Calculated properties

| formula | symmetry | theory | remark | result |
|---|---|---|---|---|
| hexagonal manganese diselenide | P63/mmc | r2SCAN+SOC | not the ground state; doubtful | electronic density of states near the Fermi level (within about 0.2 eV) 0.323 states/eV per atom |
| tetragonal ScRh2Ni | P4/mmm | LDA | - | electronic density of states near the Fermi level (within about 0.2 eV) 1.040 states/eV per atom; average v_F 3.486 10⁵ m/s |
| tetragonal TaFePtPd | I-4m2 | GGA-PBEsol | - | electronic density of states near the Fermi level (within about 0.2 eV) 1.094 states/eV per atom; average v_F 2.430 10⁵ m/s; DOS spin polarization near E_F -68.75 %; shear modulus (VRH average) 98.48 GPa; polycrystalline Young's modulus (Hill) 260.3 GPa; C11 327.9 GPa |
| hexagonal NbPtZn | P-6m2 | r²SCAN | - | electronic density of states near the Fermi level (within about 0.2 eV) 0.392 states/eV per atom; average v_F 6.030 10⁵ m/s; directionally averaged bare plasma frequency 5.337 eV; Drude ħω_p (ab-plane component) 4.061 eV; Drude plasma energy ħω_p along the c axis 7.245 eV; orientationally averaged ρλ figure of merit 11.63 10⁻¹⁶ Ω m² |